When interstitial Ga (Ga_i) in InGaZnO4 in P2/m, #10 (cation-ordered structure, total magnetic moment 1 μB for q = +2 and 0 μB for q = +1, metastable configuration at q = +1) is calculated with r2SCAN meta-GGA (remark: one charge is never the lowest (negative U); the same atoms are lower as another defect; such values missed their lab check), the energy released on relaxing charge state +2 from the equilibrium geometry of charge state +1 to its own is 0.64 eV, the dimensionless Huang–Rhys coupling constant S for the defect relaxing in charge state +2 from its charge +1 geometry is 15, the effective phonon frequency ħΩ for charge state +2 in the +2/+1 configuration coordinate diagram is 32 meV, the effective phonon frequency ħΩ for charge state +1 in the +2/+1 configuration coordinate diagram is 29 meV and the emission linewidth at 0 K for hole capture by the +1 charge state is 0.46 eV.
When a suspended (110)-oriented film, 2.27 nm in thickness, of WSi2 in I4/mmm, #139 (10-atomic-layer film with current flowing along [1-1-1] at 300 K) is calculated with RPBE on rescaled r2SCAN geometries (remark: not checked against measurements), the Sharvin conductance per width G_Sh/W at a Fermi-level offset of -0.2 eV is 11.0 G₀/nm, the Sharvin conductance per width G_Sh/W at a Fermi-level offset of -0.1 eV is 9.03 G₀/nm, the Sharvin conductance per width G_Sh/W at a Fermi-level offset of +0.1 eV is 8.98 G₀/nm and the Sharvin conductance per width G_Sh/W at a Fermi-level offset of +0.2 eV is 8.48 G₀/nm.
We ran detailed balance with unit sticking on r2SCAN+rVV10//rev-vdW-DF2 on Si2Cl6 on the Co/Si-terminated (110) surface of CoSi2 (remark: the same calculation in rev-vdW-DF2 missed its lab check on binding energies) and found that its log10 of the rate constant for desorption in s⁻¹ at 200 °C is 10.5, its log10 of the rate constant for desorption in s⁻¹ at 300 °C is 11.5 and its log10 of the rate constant for desorption in s⁻¹ at 400 °C is 12.2.
We ran ωB97M-V//r2SCAN+rVV10 on MoCl5 on hydroxylated α-Al2O3(0001) with 15.3 bridging OH per nm² (coverage 0.73 per nm², reacted: MoOHCl5 (with OH from the surface, unbound)) (remark: not checked against measurements; other products may be lower) and found that its ΔE_ads, reactive, from the gas phase (exothermic < 0) is -1.23 eV.
We ran r2SCAN on HSE06 geometries on a Sb-on-N substitution (SbN) in GaN (charge +2, spin 1, about C1 symmetry, nucleus: Ga with 3 N at 1.89 to 1.90 Å and 1 Sb at 2.51 Å, 2.51 Å from the atom with the most spin) (remark: the ground state is unsure) and found that its ⁶⁹Ga quadrupolar coupling constant C_Q is 56.5 MHz and its local spin population from Voronoi analysis is 0.095 electrons.
When the gas-phase dissociative ionization e⁻ + Zr(OtBu)4 → Zr(OtBu)3⁺ + OtBu + 2 e⁻ is calculated with ωB97M-V//ωB97X-D3(BJ) (remark: not checked against measurements), the thermochemical onset at 0 K is 10.59 eV.
When the band of the antisymmetric W-O stretch of O bonded to three W (the lower in wavenumber of 2 such; 8 modes per cell) on W(110), with half a layer of O in threefold hollows (2×1) (1.1 nm² supercell) is calculated with DFT (PBEsol) (remark: not checked against measurements), the IR band intensity per simulation cell (electric field along the surface normal) is 4.8 km/mol.
We ran r2SCAN ΔSCF on r2SCAN+rVV10 geometries on a surface Hf atom (bonded to 6 O, and to N of the adsorbate; 1.3 Å below the adsorbate-free surface's top heavy atom) beside reacted trisilylamine (split into SiH3 (on O) and H6NSi2 (on Hf)) on bare monoclinic HfO2(-111) (coverage 0.76 per nm²) (remark: its lab check passed, but had no case like this; other products may be lower; less sure for a transition metal in a compound) and found that its Hf 4f7/2 binding energy shift relative to the substrate peak is -0.24 eV, its Hf 4f7/2 CLS in the initial-state approximation, relative to the substrate peak is -0.26 eV and its final-state relaxation term in BE(Hf 4f7/2) − BE(substrate Hf 4f7/2) is 0.02 eV.
When the reaction TaCl* + H* → Ta* + HCl* on N-terminated ε-TaN(10-11) is calculated with harmonic transition-state theory on RPBE//rev-vdW-DF2 (remark: freeing the products takes more than this barrier; only an estimate, as no saddle converged; a reactant or product has no intact minimum), the log10 k_fwd (s⁻¹ per site, unit coverages) at 200 °C is -23.0, the log10 k_fwd (s⁻¹ per site, unit coverages) at 300 °C is -16.5 and the log10 k_fwd (s⁻¹ per site, unit coverages) at 400 °C is -11.8.
When Sb on Si's site next to interstitial Cl in diamond cubic Si in Fd-3m (net spin 0 μB at charge +2 and 1 μB at charge +1) is calculated with HISS (remark: one charge is never the lowest (negative U); the pair isn't bound at some charges; such values missed their lab check), the vertical photoionization energy for electron emission from charge state +1 is 0.86 eV and the vertical transition energy for radiative hole capture, initial charge state +1 is 0.56 eV.
We ran r2SCAN+rVV10 on the reaction Hf(MeCp)2Me(OMe) → Hf(MeCp)2(OMe)* + Me* (Hf(MeCp)2Me(OMe) = methoxo(methyl)bis(methylcyclopentadienyl)hafnium) at a full inhibitor layer of ethanol (bound by EtOH → C2H5O* + ½ H2; 5.7 per nm²) on clean ruthenium (0001) surface (1.57 nm² surface unit cell) (remark: an unconfirmed saddle; the inhibitors move aside, over an unknown barrier) and found that its reacting Hf–C bond distance at the saddle point is 3.09 Å and its reacting C–Ru bond distance at the saddle point is 3.19 Å.
When the reaction MoO2Cl2 → MoO2Cl* + Cl* at a full inhibitor layer of hexafluoroacetylacetone (enol) (bound by Hhfac → C5HO2F6* + ½ H2; 2.8 per nm²) on clean TiN (100) facet (1.78 nm² surface unit cell) is calculated with r2SCAN+rVV10 (remark: not checked against measurements; an unconfirmed saddle; its electronic state is in doubt), the surface reaction barrier starting from the adsorbed state is 0.60 eV.
We ran transition-state theory on HSE06-D3(BJ)//r2SCAN+rVV10 on the reaction [C2H3O2]* + HfCpCl3 → Cl* + [C2H3O2]Hf(C5H5)Cl2 (HfCpCl3 = trichloro(cyclopentadienyl)hafnium) at a full inhibitor layer of acetic acid (bound by AcOH + OH* → C2H3O2* + H2O; 3.4 per nm²) on amorphous SiO2 surface with an OH density of 4.1 nm⁻² (in-plane cell area 1.45 nm², pressure of the gas 10 Pa) (remark: not checked against measurements; one patch of a glass that a learned potential made; the slab has a lower form; with estimated vibrations) and found that its Arrhenius activation energy for desorption of the gaseous product at 250 °C is 1.10 eV and its log10 k_des (k_des in s⁻¹) for the gaseous product at 250 °C is 9.3.
When Ge dangling-bond defect of the Ge_2O≡Ge type near the interface of SiO2 on Ge(001) (0.6 Å into the Ge from interface 1, total charge 0, reaction: Ge-H → bare Ge + H in a nearby bond) is calculated with r2SCAN + transition-state theory with a kT/h prefactor (remark: one path at one site in one model; not checked against measurements), the base-10 logarithm of the zero-point-corrected forward rate in s⁻¹ at 125 °C is -9.5, the base-10 logarithm of the zero-point-corrected forward rate in s⁻¹ at 400 °C is -0.1, the base-10 logarithm of the reverse rate constant (s⁻¹) including zero-point energy at 125 °C is 5.9 and the base-10 logarithm of the reverse rate constant (s⁻¹) including zero-point energy at 400 °C is 9.0.
We ran r2SCAN+rVV10 on the reaction Si-O + H2O → Si-OH + H-O of one molecule with one Si-O bond in MgSiO3 in the amorphous state (at one 1.6 Å bond picked for a low transition state, with the attacked Si bonded to 4 O, and the leaving O to 1 Si and 3 Mg at angles of 116°, 118° and 139° to the bond, at the transition state) (remark: a learned potential made the glass; other bonds change too; the attacked bond doesn't fully break) and found that its net Bader charge of the silicon atom under attack is 3.22 e, its leaving O Bader charge is -1.53 e, its partial charge (Bader) on the molecule's O is -1.40 e and its Bader charge q(H) of the transferred atom is 0.66 e.
When an O atom (bonded to 1 In and 3 Zn; 3.81 Å from the defect) at interstitial H (charge +1; as a hydroxyl; nearest metals Zn at 2.5 Å, Zn at 2.5 Å, Zn at 2.6 Å, Zn at 2.6 Å and Zn at 2.6 Å) in indium zinc oxide (amorphous, 1 In per 3 Zn) is calculated with r2SCAN meta-GGA (remark: such values missed their lab check; a learned potential made the glass; includes a lasting rearrangement of the glass), the NQCC C_Q for ¹⁷O is -3.04 MHz and the asymmetry η_Q of the quadrupole coupling tensor is 0.46.
When the isolated neutral F–Tl diatomic system (lowest electronic state found, head-on collision, vs. center-of-mass energy) is calculated with scalar-relativistic Hartree-Fock (remark: not checked against measurements; lacks spin-orbit coupling, which matters here), the distance of closest approach at 1 eV is 1.605 Å, the distance of closest approach at 3 eV is 1.541 Å, the distance of closest approach at 10 eV is 1.407 Å, the distance of closest approach at 30 eV is 1.225 Å and the distance of closest approach at 100 eV is 0.973 Å.
When the gas-phase reaction W(NMe2)5 → WH(NMe2)4 + MeN=CH2 is calculated with r2SCAN-D4//PBE0-D3(BJ) (remark: not checked against measurements; the saddle lies below the separated products), the ΔH^‡(298 K), single step is 123.0 kJ mol⁻¹.
We ran r2SCAN meta-GGA on a Zn atom (neighbours O at 1.89, 1.90, 1.98 and 2.37 Å; nearest metal Zn at 2.81 Å; 2.37 Å from the defect) at interstitial H (charge +1; as a hydroxyl; nearest metals Zn at 2.4 Å, Zn at 2.6 Å, In at 2.6 Å, In at 2.8 Å and In at 3.0 Å) in indium zinc oxide (amorphous, 1 In per 1 Zn) (remark: not checked against measurements; a learned potential made the glass; without the cell's charged background, about 0.2 eV higher per unit of positive charge; with the core hole its sign may differ) and found that its initial-state Zn 1s core-level shift (CLS) from the mean Zn binding energy in the defect-free film is 0.60 eV and its defect-induced initial-state shift in the Zn 1s binding energy of the same atom is 0.52 eV.
When CH3CCH adspecies on the Si termination of NiSi2(111) is calculated with optB88-vdW//rev-vdW-DF2 (remark: the same calculation in rev-vdW-DF2 missed its lab check on binding energies), the ΔG_ads (harmonic approximation, 200 °C, 10 Pa) is -0.41 eV, the ΔG_ads (harmonic approximation, 300 °C, 10 Pa) is -0.14 eV and the ΔG_ads (harmonic approximation, 400 °C, 10 Pa) is 0.13 eV.
When the aqueous half-reaction [MoO2F3(OH)]²⁻ + e⁻ ⇌ [MoO2F3(OH)]³⁻ is calculated with ωB97M-V/SMD//B3LYP-D4 with 12 explicit outer waters (remark: the method's mean absolute error on like measurements is 0.19 V), the standard potential E° vs. SHE is -0.47 V.
When the reaction CH2CH* + O* → CH2C* + OH* on the Mo(321) surface is calculated with optB88-vdW//rev-vdW-DF2 (remark: not checked against measurements), the reaction energy at infinite separation of the adsorbed species is 0.24 eV.
We ran PBE0-D3(BJ)//ωB97X-D3(BJ) on gaseous RhCp(PF3) (name: (cyclopentadienyl)(trifluorophosphine)rhodium) (remark: not checked against measurements) and found that its vertical detachment energy of the anion is 2.17 eV.
When gaseous BHF (name: fluorohydridoboron) is calculated with B2GP-PLYP-D3(BJ)//ωB97X-D3(BJ) (remark: not checked against measurements), the vertical IE is 9.22 eV, the vertical first electron affinity is -0.12 eV, the adiabatic electron affinity EA_ad is 0.17 eV and the vertical detachment energy of the anion is 0.50 eV.